| compound | symmetry | method | theoretical band gap [eV] |
|---|---|---|---|
| Cd4SSe3 | I-42m | DFT-HSE06 | 1.61 |
| P1 Ru1 Sr1 | #129 | HISS | 0.00 |